DFT results

DFT (r2SCAN) predicts that an In atom (bonded to 5 O; 3.89 Å from the defect) at an O vacancy (charge +2; the missing O was bonded to 2 In and 1 Ga; nearest metals Ga at 2.1 Å, In at 2.5 Å, In at 2.5 Å, Ga at 2.6 Å and Ga at 3.3 Å) in a-InGaZnO4 (remark: not checked against measurements; a learned potential made the glass; without the cell's charged background, about 0.2 eV higher per unit of positive charge; with the core hole its sign may differ) has an In 1s binding energy shift in the initial-state approximation, relative to the In mean in the pristine film of 0.12 eV and an initial-state contribution to the In 1s binding energy shift, referenced to the same atom with no defect present of 0.02 eV.